First-principles data

Formula	Case	Functional	Remark	Result
Pb adatom on Rh(110)	-	GGA-PBEsol	the same calculation in r2SCAN+rVV10 missed its lab check on barriers	E_d (hopping, easiest direction) 0.370 eV; second-lowest directional hopping barrier for surface diffusion 1.158 eV; exchange-mechanism migration barrier of the adatom at the surface 1.046 eV
bare (0001) face of beta-Si3N4	C atom (in C10H29N5Ta; bonded to 2 H and N, and to Si of the surface) of reacted Ta(NMe2)5 (split into C8H23N4Ta (on N and Si), H (on N) and C2H6N (on Si)), surface concentration Γ = 0.67 nm⁻²	r²SCAN+rVV10	the surface is metastable, as it has a lower form; other products may be lower	C-H bond distance 1.10 Å; C-N bond distance 1.46 Å; adsorbate–surface C–Si bond length 1.87 Å; z coordinate relative to the highest non-hydrogen atom of the slab without adsorbate 1.3 Å